Computed values

adsorbate-free TiN(100) paired with non-crystalline SiO2 bearing 4.1 OH per square nanometre, initial uptake of tricarbonyl(trimethylenemethane)ruthenium after the inhibitor (tert-butyl)(dimethylamino)dimethylsilane (100 Pa; a full layer wherever it stays), precursor at 10 Pa by transition-state theory on rev-vdW-DF2//r2SCAN+rVV10 (no better than guessing on published processes) (remark: this method missed its lab check on sticking probabilities; first steps on ideal surfaces, not a film's selectivity; one patch of a glass that a learned potential made; the limits are for a further step that takes 1 s or no time; the reference surface relaxed to a lower form; the slab has a lower form; this approach missed its lab check on selectivity; uptake on SiO2 is rough) => lower limit of log10 of the uptake rate on TiN(100) over that on SiO2 (150 °C) 13.9, lower limit of log10 of the uptake rate on TiN(100) over that on SiO2 (250 °C) 8.9, upper limit of log10 of the uptake rate on TiN(100) over that on SiO2 (150 °C) 24.4, upper limit of log10 of the uptake rate on TiN(100) over that on SiO2 (250 °C) 20.4